AuIn (Pm-3m) / RPA@r2SCAN / mixing energy relative to Au and In in the Im-3m structure: -144.4 meV per atom